Simulation summary

Formula & Space group & Method & Result \\
\hline
ZrLiKSe3 & P21/m & r2SCAN+rVV10 & hole effective mass along [101] 0.38 mₑ; hole mass along the b-axis 1.1 mₑ \\
Mo4W3V2 & P-3m1 & DFT (r2SCAN) & W–Mo nearest-neighbor distance 2.69 Å; V–Mo nearest-neighbor distance 2.70 Å \\
CsRbNbCl6 & P-31c & r2SCAN+rVV10 & energy above the hull (EAH) 104 meV atom⁻¹; atomization energy per atom 3.73 eV/atom; mass per unit volume 2.79 g/cm^3 \\
Al5Fe6Nb & Immm & DFT (r2SCAN) & Vzz at the Nb nucleus -2.63 ×10²¹ V/m²; asymmetry parameter η of the Nb EFG tensor 0.57; absolute value of eQV_zz/h at the niobium nucleus 20.3 MHz; highest Nb NQR frequency 3.30 MHz \\